{"formula": "CoB", "sg": "P63/mmc", "xc": "revTPSS", "DOS near EF (about ±0.2 eV) [states/eV per atom]": 0.203, "mean carrier speed at the Fermi energy [10⁵ m/s]": 4.993}
{"formula": "W2S3Te", "sg": "Pm", "xc": "rev-vdW-DF2", "remark": "doubtful", "CBM effective mass [m_0]": 0.56}
{"formula": "HfPb2GeO8", "sg": "Cmmm", "xc": "HSE03", "theoretical band gap [eV]": 1.7}
{"formula": "TaNbPt2", "sg": "C2/m", "xc": "AM05", "DOS near EF (about ±0.4 eV) [states/eV per atom]": 0.789}
{"formula": "Au2SiSb", "sg": "R3m", "xc": "r²SCAN-L", "DOS near EF (about ±0.2 eV) [states/eV per atom]": 0.482, "mean carrier speed at the Fermi energy [10⁵ m/s]": 8.194}
{"formula": "Nb4W", "sg": "R-3m", "xc": "r²SCAN+SOC", "theoretical band gap [eV]": 0.0}
{"formula": "wolframite-type ScTaO4", "sg": "P2/c", "case": "+0.75% biaxial strain in the (010) plane", "xc": "SevenNet-0 (machine-learned potential)", "softest optical mode frequency at q = 0 (negative if unstable) [cm-1]": 96.95}
{"formula": "ordered W1.5Mo3.5Ta", "sg": "Immm", "xc": "SG4", "DOS near EF (about ±0.4 eV) [states/eV per atom]": 0.486, "ΔE_mix vs. Fm-3m WMo3 and Fm-3m WTa3 [meV atom⁻¹]": -85.22}
{"formula": "V2Co3Ni", "sg": "Cmmm", "case": "at 10 GPa", "xc": "DFT-HSE06", "softest optical mode frequency at q = 0 (negative if unstable) [cm-1]": 126.0}
{"formula": "As2Se3", "sg": "C2/m", "case": "-1.5% uniaxial strain parallel to [100]", "xc": "r²SCAN+D3(BJ)", "remark": "without LO-TO splitting", "highest phonon wavenumber at q = 0 (without LO–TO splitting) [cm-1]": 251}
{"formula": "SrIr3B2", "sg": "P6/mmm", "xc": "DFT (LDA)", "softest optical mode frequency at q = 0 (negative if unstable) [cm-1]": 90.99}
{"formula": "Sr4SnTe5", "sg": "I4/mmm", "case": "-0.75% uniaxial strain parallel to [001]", "xc": "r²SCAN+SOC", "theoretical band gap [eV]": 0.9}